Calculated properties

| formula | symmetry | case | functional | remark | barrier to splitting adsorbed H2O by a learned potential, which relaxed the structures [eV] | transition-state energy for splitting H2O by a learned potential, which relaxed the structures [eV] | energy of H2O's fragments side by side by a learned potential, which relaxed the structures [eV] |
|---|---|---|---|---|---|---|---|
| delafossite CoCuO<sub>2</sub> | No. 166 | (01-12) surface plane | PET-MAD, on structures that it relaxed and DFT didn't | on (01−12), nearest to Co and O | 0.34 | -0.62 | -0.72 |